First-principles data

formula; case; theory; remark; result
InMe3 adsorbed on GaN(10-10), with one NH2 on each top Ga and one H on each top N; undissociated, 1.01 molecules/nm²; r²SCAN+rVV10; -; "distortion energy of the surface on adsorption 0.40 eV; adsorbate contribution to the deformation energy 0.18 eV; E_int between the deformed adsorbate and surface -1.73 eV; E_ads,nl (nonlocal dispersion part of the adsorption energy) -0.41 eV"
amorphous InGaZnO4 with 6.9 OH per nm²; band of the O-H stretch of hydrogen-bonded OH bonded to Hf and In (one mode per cell) at the reacting site before the step O-HfCl3* + H2O → O-HfCl2(OH)* + HCl (earlier: HfCl4 binds at O-H and loses Cl as HCl), 1.2 nm² cell; rev-vdW-DF2; "one small patch, and a learned potential made the glass; other bonds also changed, which the equation doesn't show"; d_avg of the bonds involved in the stretching mode 1.040 Å